[r2SCAN] the fcc Cu(111) / 6 atomic planes of Ta-terminated anti-CdI2-type Ta2N(0001) / fcc Cu(111) junction, listed from the bottom up, matched at 13:9:13 surface cells, strained by up to 0.8%, each crystal's close-packed rows turned from the last one's by 14° then 14°, the two leads aligned (remark: an idealized interface): interlayer spacing (between the Ta2N and the upper Cu) = 2.22 Å, shortest N-Cu distance (between the Ta2N and the upper Cu) = 3.49 Å, shortest Ta-Cu distance (between the Ta2N and the upper Cu) = 2.48 Å
[r2SCAN] hcp Ru(0001) / B32 LiAl(110) junction, listed from the bottom up, matched at 14:3 surface cells, strained by up to 2.2%, each crystal's close-packed rows turned from the last one's by 4° (remark: an idealized interface; a lower structure may exist): interlayer spacing (between the lower Ru and the upper LiAl) = 2.14 Å, shortest Ru-Li distance (between the lower Ru and the upper LiAl) = 2.61 Å, shortest Ru-Al distance (between the lower Ru and the upper LiAl) = 2.52 Å
[r2SCAN] D513 Ni2Al3(11-20) / 7 atomic planes of N-terminated rock-salt TiN(111) / D513 Ni2Al3(11-20) junction, listed from the bottom up, matched at 3:14:3 surface cells, strained by up to 4.1%, each crystal's close-packed rows turned from the last one's by 17° then 17° (remark: an idealized interface; a lower structure may exist): interlayer spacing (between the lower Ni2Al3 and the TiN) = 1.12 Å, shortest Al-N distance (between the lower Ni2Al3 and the TiN) = 1.90 Å, shortest Al-Ti distance (between the lower Ni2Al3 and the TiN) = 2.81 Å, shortest Ni-N distance (between the lower Ni2Al3 and the TiN) = 1.89 Å, shortest Ni-Ti distance (between the lower Ni2Al3 and the TiN) = 2.71 Å
[r2SCAN] bcc Mo(110) / 4 atomic planes of bcc Ta(110) / hcp Ru(0001) junction, listed from the bottom up, matched at 5:5:6 surface cells, strained by up to 2.6%, each crystal's close-packed rows turned from the last one's by 0° then 19° (remark: an idealized interface): interlayer spacing (between the lower Mo and the Ta) = 2.25 Å, shortest Mo-Ta distance (between the lower Mo and the Ta) = 2.77 Å
[r2SCAN] the Si-terminated fluorite CoSi2(111) / 7 atomic planes of N-terminated rock-salt TaN(111) / Si-terminated fluorite CoSi2(111) junction, listed from the bottom up, matched at 9:13:9 surface cells, strained by up to 0.4%, each crystal's close-packed rows turned from the last one's by 14° then 14°, the two leads aligned (remark: an idealized interface): interlayer spacing (between the lower CoSi2 and the TaN) = 1.58 Å, shortest Si-N distance (between the lower CoSi2 and the TaN) = 1.78 Å, shortest Si-Ta distance (between the lower CoSi2 and the TaN) = 2.81 Å, shortest Co-N distance (between the lower CoSi2 and the TaN) = 2.05 Å, shortest Co-Ta distance (between the lower CoSi2 and the TaN) = 2.65 Å
[r2SCAN] fcc Rh(111)/N-terminated NaCl-type TiN(111) (3 atomic layers)/fcc Rh(111) stack, listed from the bottom up, matched at 9:7:9 surface cells, strained by up to 1.2%, each crystal's close-packed rows turned from the last one's by 19° then 19°, the two leads aligned (remark: an idealized interface): interlayer spacing (between the lower Rh and the TiN) = 1.70 Å, shortest Rh-N distance (between the lower Rh and the TiN) = 1.96 Å, shortest Rh-Ti distance (between the lower Rh and the TiN) = 2.80 Å
[r2SCAN] BCC Mo(110)/BCC Mo(110) contact with a cubic (B1) TiC(001) interlayer 4 atomic layers thick, listed from the bottom up, matched at 7:5:7 surface cells, strained by up to 2%, each crystal's close-packed rows turned from the last one's by 9° then 9° (remark: an idealized interface): interlayer spacing (between the lower Mo and the TiC) = 2.14 Å, shortest Mo-C distance (between the lower Mo and the TiC) = 2.09 Å, shortest Mo-Ti distance (between the lower Mo and the TiC) = 2.59 Å
[r²SCAN+rVV10] CsCl-type RhAl(110) / one sheet of graphene / CsCl-type RhAl(110) junction, listed from the bottom up, matched at 5:12:5 surface cells, strained by up to 0.6%, each crystal's close-packed rows turned from the last one's by 5° then 5°, taking the sheet's zigzag rows (remark: an idealized interface): interlayer spacing (between the graphene and the upper RhAl) = 3.53 Å, shortest C-Al distance (between the graphene and the upper RhAl) = 3.47 Å, shortest C-Rh distance (between the graphene and the upper RhAl) = 3.61 Å
[r2SCAN] Os(hcp)/Ru(hcp) interface in the (0001)/(0001) orientation, listed from the bottom up, strained by up to 0.6%, close-packed rows parallel (remark: an idealized interface): interlayer spacing (between the lower Os and the upper Ru) = 2.13 Å, shortest Os-Ru distance (between the lower Os and the upper Ru) = 2.65 Å
[r2SCAN] W-terminated WC-type WC(0001) / bcc W(110) junction, listed from the bottom up, matched at 14:15 surface cells, strained by up to 1.4%, close-packed rows parallel (remark: an idealized interface): interlayer spacing (between the lower WC and the upper W) = 2.34 Å, shortest C-W distance (between the lower WC and the upper W) = 3.75 Å, shortest W-W distance (between the lower WC and the upper W) = 2.69 Å
[r2SCAN] hcp Ru(0001) / fluorite PtAl2(110) junction, listed from the bottom up, matched at 15:4 surface cells, strained by up to 1.5%, close-packed rows parallel (remark: an idealized interface; a lower structure may exist): interlayer spacing (between the lower Ru and the upper PtAl2) = 2.21 Å, shortest Ru-Al distance (between the lower Ru and the upper PtAl2) = 2.50 Å, shortest Ru-Pt distance (between the lower Ru and the upper PtAl2) = 2.74 Å
[r2SCAN] the bcc Mo(110) / Mo-terminated A15 Mo3Si(001) junction, listed from the bottom up, matched at 20:6 surface cells, strained by up to 2%, each crystal's close-packed rows turned from the last one's by 10° (remark: an idealized interface): interlayer spacing (between the lower Mo and the upper Mo3Si) = 0.31 Å, shortest Mo-Si distance (between the lower Mo and the upper Mo3Si) = 2.56 Å, shortest Mo-Mo distance (between the lower Mo and the upper Mo3Si) = 2.54 Å
[r²SCAN+rVV10] bcc W(110) / one sheet of graphene / bcc W(110) junction, listed from the bottom up, matched at 8:11:8 surface cells, strained by up to 2%, each crystal's close-packed rows turned from the last one's by 11° then 11°, taking the sheet's zigzag rows (remark: an idealized interface; a layer is distorted or partly rebuilt): interlayer spacing (between the graphene and the upper W) = 2.61 Å, shortest C-W distance (between the graphene and the upper W) = 2.23 Å
[r2SCAN] fcc Cu(111) / Si-terminated fluorite CoSi2(111) junction, listed from the bottom up, matched at 9:4 surface cells, strained by up to 0.5%, close-packed rows parallel (remark: an idealized interface): interlayer spacing (between the lower Cu and the upper CoSi2) = 1.94 Å, shortest Cu-Si distance (between the lower Cu and the upper CoSi2) = 2.24 Å, shortest Cu-Co distance (between the lower Cu and the upper CoSi2) = 2.57 Å
[r2SCAN] bcc W(110) / Rh2Si-terminated MnP-type RhSi(101) junction, listed from the bottom up, matched at 11:3 surface cells, strained by up to 2.2%, each crystal's close-packed rows turned from the last one's by 4° (remark: an idealized interface): interlayer spacing (between the lower W and the upper RhSi) = 2.24 Å, shortest W-Si distance (between the lower W and the upper RhSi) = 2.58 Å, shortest W-Rh distance (between the lower W and the upper RhSi) = 2.53 Å
[r2SCAN] the fcc Cu(111) / 15 atomic planes of Ta-terminated rock-salt TaN(111) / fcc Cu(111) junction, listed from the bottom up, matched at 13:9:13 surface cells, strained by up to 1.5%, each crystal's close-packed rows turned from the last one's by 14° then 14°, the two leads twinned (remark: an idealized interface): interlayer spacing (between the lower Cu and the TaN) = 2.11 Å, shortest Cu-N distance (between the lower Cu and the TaN) = 3.30 Å, shortest Cu-Ta distance (between the lower Cu and the TaN) = 2.55 Å